First-principles data

## amorphous Al2O3 with an amorphous ZrO2 overlayer, O atom (bonded to 1 Al at 1.84 Å and 2 Zr at 2.06 to 2.10 Å; 1.7 Å from the defect's centre; 1.3 Å into the amorphous ZrO2 from the interface) at an O vacancy (charge +2; 1.7 Å into the amorphous ZrO2 from the interface) in a stack
HSE06 hybrid DFT results
remark: one small model of the interface; includes a wider rearrangement of the stack
q_IAO(O) in the ground state: -0.80 e